DFT results

## D019 Ni$_3$In, Sb$_{In}$, 1-in-6 replacement
hybrid DFT (HSE06) results
remark: doubtful: it includes the strain energy of another functional's geometry
substitution energy: -0.54 eV

## Y$_2$IrRh$_3$Ge$_4$ (#21), Pb$_{Ge}$ (next to 1 Ge and 4 Rh), 1-in-12 replacement
PET-OMAD-S (machine-learned potential) results
substitution energy: 2.13 eV